Computed values

- hexagonal AlZnGd<sub>3</sub>S<sub>7</sub> (#173), 300 K: r²SCAN wavenumber below which modes carry 50% of the heat in a polycrystal with 100 nm grains 42 cm⁻¹, wavenumber below which modes carry 90% of the heat in a polycrystal with 100 nm grains 110 cm⁻¹
- orthorhombic CrAlS<sub>3</sub> (#36): r²SCAN+rVV10 mean Al on-site force constant 217 N/m, mean Cr on-site force constant 184 N/m, mean S on-site force constant 162 N/m
- hexagonal Cu<sub>3</sub>P (#185), hole-type charge carriers: r²SCAN + SOC (remark: The undoped crystal's own electrons and holes change the coefficient by 10 μV/K or more up to 10²¹ per cm³ at 300 K, up to 10²¹ at 600 K and up to 10²¹ at 900 K, and the second set's often at heavier doping and lower temperature too. Those values hang on the overlap, and on giving electrons and holes the same relaxation time. r2SCAN can close a real gap) thermopower at 600 K for a doping level of 1e+18 cm⁻³ 41 uV/K, thermopower at 600 K for a doping level of 1e+19 cm⁻³ 41 uV/K, thermopower at 600 K for a doping level of 1e+20 cm⁻³ 44 uV/K, thermopower at 600 K for a doping level of 1e+21 cm⁻³ 39 uV/K
- L12 PbPt<sub>3</sub>, hole-type charge carriers: HSE06 + SOC thermopower at 300 K for a doping level of 1e+18 cm⁻³ 29 uV/K, thermopower at 300 K for a doping level of 1e+19 cm⁻³ 30 uV/K, thermopower at 300 K for a doping level of 1e+20 cm⁻³ 35 uV/K, thermopower at 300 K for a doping level of 1e+21 cm⁻³ 55 uV/K
- Sr2YNbO6 (P21/c), electrons: r²SCAN + SOC thermopower at 600 K for a doping level of 1e+18 cm⁻³ -706 uV/K, thermopower at 600 K for a doping level of 1e+19 cm⁻³ -509 uV/K, thermopower at 600 K for a doping level of 1e+20 cm⁻³ -321 uV/K, thermopower at 600 K for a doping level of 1e+21 cm⁻³ -156 uV/K
- monoclinic AgYSrSe<sub>3</sub> (#11), 300 K: r²SCAN+rVV10 grain-interior phonon thermal conductivity parallel to a at 100 nm grain size 0.93 W/m-K, b-axis lattice thermal conductivity of a single 100 nm grain 1.5 W/m-K, κ<sub>L</sub> ∥ c (within one 100 nm grain) 0.77 W/m-K
- Ba3Mg2Cu2Sb4 (P-3m1), holes: r²SCAN + SOC (remark: The undoped crystal's own electrons and holes change the coefficient by 10 μV/K or more up to 10¹⁹ per cm³ at 600 K and up to 10¹⁹ at 900 K, and the second set's often at heavier doping and lower temperature too. Those values hang on the gap, and on giving electrons and holes the same relaxation time. r2SCAN usually makes a gap too narrow. HSE06 gives these bands a gap of 0.56 eV) thermopower at 300 K for a doping level of 1e+18 cm⁻³ 313 uV/K, thermopower at 300 K for a doping level of 1e+19 cm⁻³ 136 uV/K, thermopower at 300 K for a doping level of 1e+20 cm⁻³ 52 uV/K
- rhombohedral AlGaSb<sub>2</sub> (#160): r²SCAN and r²SCAN+rVV10 ε(0) 14